At the r²SCAN+U level, A-site-ordered perovskite SrCu3Fe4O12 (remark: metallic, and in good metals electrons carry most of the heat) shows a bulk over shear modulus of 2.05, a longitudinal sound speed of 7.57 km/s, a transverse sound speed of 4.12 km/s, a mean sound speed of 4.59 km/s, a Debye temperature of 633 K and a minimum lattice thermal conductivity of 1.9 W/(m K).
At the DFT (r2SCAN) level, N1 Nb3 Ta1 in P2/m (remark: metallic, and in good metals electrons carry most of the heat) shows a bulk over shear modulus of 2.31, a longitudinal sound speed of 5.89 km/s, a transverse sound speed of 3.08 km/s, a mean sound speed of 3.45 km/s, a Debye temperature of 411 K and a minimum lattice thermal conductivity of 1.1 W/(m K).
According to DFT (r2SCAN), Mg6 Sr1 Y1 in Amm2 (remark: metallic, and in good metals electrons carry most of the heat) has a bulk over shear modulus of 2.89, a longitudinal sound speed of 4.51 km/s, a transverse sound speed of 2.19 km/s, a mean sound speed of 2.46 km/s, a Debye temperature of 244 K and a minimum lattice thermal conductivity of 0.55 W/(m K).
According to DFT (r2SCAN), K1 Li1 Mg1 S2 in I-4m2 has a bulk over shear modulus of 2.30, a longitudinal sound speed of 4.71 km/s, a transverse sound speed of 2.47 km/s, a mean sound speed of 2.77 km/s, a Debye temperature of 293 K and a minimum lattice thermal conductivity of 0.68 W/(m K).